Calculated properties

At the r2SCAN+U level, Fe3OF5 (space group C2/m, #12) (at 600 K) shows a lattice thermal conductivity of 3.3 W/(m K), an isotopically pure lattice thermal conductivity of 3.3 W/(m K), a lattice thermal conductivity in 100 nm grains of 3.0 W/(m K), a lattice thermal diffusivity of 0.99 mm²/s, an isochoric heat capacity of 3.36 MJ/(m³ K) and a heat capacity weighted anharmonic linewidth percent of frequency of 5.7.